First-principles data

trigonal Mg2Al2S5 (P-3m1)
functional: HSE06 hybrid DFT
theoretical band gap: 2.97 eV

BaBeO2 (I-42d)
functional: HSE06 hybrid DFT
theoretical band gap: 5.06 eV

Ba2Sc2(B2O5)(BO3)2 (C2/c)
functional: HSE06 hybrid DFT
theoretical band gap: 5.86 eV

triclinic CsMg2RhSb3O11(OH) (P-1)
functional: HSE06 hybrid DFT
theoretical band gap: 3.02 eV

Ba7Ti4O15 (I4/mmm)
functional: r2SCAN+rVV10
theoretical band gap: 2.13 eV

tetragonal K2ZnSiSe4 (I-42m)
functional: HSE06 hybrid DFT
theoretical band gap: 3.38 eV

monoclinic K2PdSi5S12 (C2/m)
functional: HSE06 hybrid DFT
theoretical band gap: 2.60 eV

monoclinic CsKBiS2 (Pc)
functional: HSE06 hybrid DFT
theoretical band gap: 2.46 eV

monoclinic BeZnSi2As4 (Pc)
functional: HSE06 hybrid DFT
theoretical band gap: 1.66 eV

orthorhombic BiZnF7 (Imma)
functional: HSE06 hybrid DFT
theoretical band gap: 3.12 eV

tetragonal V3P (P42/n)
functional: r2SCAN meta-GGA
theoretical band gap: 0.00 eV

triclinic Y6Mg3O2N2Se6F2 (P-1)
functional: HSE06 hybrid DFT
theoretical band gap: 2.55 eV

tetragonal SrC2 (P42/mmc)
functional: HSE06 hybrid DFT
theoretical band gap: 2.58 eV

trigonal Ni48Ag13Ge18 (P-3)
functional: r2SCAN meta-GGA
theoretical band gap: 0.00 eV

monoclinic B9C3N8 (Pm)
functional: r2SCAN meta-GGA
theoretical band gap: 0.00 eV

tetragonal Ta5Se2 (I4/mmm)
functional: r2SCAN+rVV10
theoretical band gap: 0.00 eV